Computed values

Pt-Ag compound Pt3Ag [C2/m, no. 12], neutral O in an interstitial position (O_i), 36-atom cell, Ag-rich growth conditions
functional: PBEsol
remark: doubtful: it relaxed to a cell whose proportions differ from the given one's by over 8%
formation energy: 1.6 eV

ordered Si0.5Ge0.5S2 [I41/a, no. 88]
functional: TASK
electron effective mass: 0.48 m_e

strontium copper zinc germanide (SrCuZnGe2), (100)-oriented slab, slab thickness of about 9 Å, indexed in the ordered cell, Zn atoms nearest the surface replaced with Ag
functional: HSE06
density of states within about 0.2 eV of the Fermi level: 0.417 states/eV per atom

Ba2CdAsBi [Cmc21, no. 36], (110) face, film thickness 13.7 Å
functional: LDA
computed smallest direct gap: 0.483 eV